* MoSn3S6Se2 (C2/m, #12): GGA-PBEsol energy of formation -0.39 eV/atom
* lithium zinc chloride (P-42m, #111): SG4 energy of formation -1.47 eV/atom